| Formula | Space group | Functional | Average phonon frequency of the Ti atoms [cm-1] | Average phonon frequency of the Cu atoms [cm-1] | Average phonon frequency of the P atoms [cm-1] |
|---|---|---|---|---|---|
| TiCu$_2$P | I4$_1$/amd | DFT-r2SCAN | 225 | 171 | 308 |